- ordered InTe0.5Se0.5, (110)-oriented film, thickness ≈ 9 Å, indexed as {100} in the underlying cubic cell, Mn substituted for the outermost In: GGA-PBE mean distance to the nearest neighbour 2.861 Å, height between the outermost atoms 6.542 Å, distance from a replaced site to the nearest atom of the rest of the film 2.784 Å